First-principles data

At the derived from HSE06, and from the study of doping limits (r2SCAN, against HSE06's band edges) level, AgIn₂AsTe₂ (I4̄m2) shows a doping-limit window width of 0.73 eV.
According to derived from HSE06, and from the study of doping limits (r2SCAN, against HSE06's band edges), Cu₂InAlSe₃S (P1) has a doping-limit window width of 1.35 eV.
At the derived from HSE06, and from the study of doping limits (r2SCAN+rVV10, against HSE06's band edges) level, CdSnSbP (Cc) shows a doping-limit window width of 0.94 eV.
According to derived from HSE06, and from the study of doping limits (r2SCAN+rVV10, against HSE06's band edges), Cd₄ZnSe₅ (I4̄m2) has a doping-limit window width of 2.56 eV.
At the derived from HSE06, and from the study of doping limits (r2SCAN+rVV10, against HSE06's band edges) level, Hg3BeTe4 (P-43m) shows a doping-limit window width of 1.24 eV.
According to derived from HSE06, and from the study of doping limits (r2SCAN, against HSE06's band edges), barium metatitanate (Amm2) has a doping-limit window width of 3.40 eV.
According to derived from HSE06, and from the study of doping limits (r2SCAN+rVV10, against HSE06's band edges), magnesium scandium selenide spinel has a doping-limit window width of 2.29 eV.
At the derived from HSE06, and from the study of doping limits (r2SCAN+rVV10, against HSE06's band edges) level, Ag₂ZnSiS₄ (Pc) shows a doping-limit window width of 1.42 eV.